DFT results

formula & space group & case & functional & result \\
\hline
CsNaMg₂P₂ & P4mm, no. 99 & - & PBEsol & volume 26.4 Å^3/atom \\
SrLuAgS₃ & Cmcm, no. 63 & - & HSE06 & calculated energy band gap 2.73 eV \\
Ge₄AsP₃ & I4mm, no. 107 & under 3 GPa & vdW-DF3-opt1 & volume 17.8 Å^3/atom \\
Ta5Si & Cmmm & - & PET-OMAD-S (machine-learned potential) & volume 16.9 Å^3/atom \\